First-principles data

Crystal & Space group & Method & Mean atomic volume [Å3/atom] \\
\hline
RbMg4Sb3 & P4/mmm & vdW-DF2 & 33.3 \\